Simulation summary

Task: estimate the r²SCAN+rVV10 result for Au at an interstitial site in zinc blende indium phosphide (F-43m).
Answer: Bader charge on Au for defect charge state q = +1 -0.27 e

Q: What does r²SCAN give for Au at an interstitial site in polar orthorhombic zirconia (remark: this charge state isn't settled)?
A: The Bader charge on Au for defect charge state q = -3 is -0.66 e.